Computed values

1. individual Cu atom on an uncovered InAs(110) substrate: r²SCAN+rVV10 distance to the nearest As atom (at the easiest hop's saddle) 2.50 Å, height above the clean surface's outermost atom (at the easiest hop's saddle) -0.46 Å, Bader charge (at the easiest hop's saddle) 0.07 e, magnitude of its Hirshfeld spin moment (at the easiest hop's saddle) 0.18 μB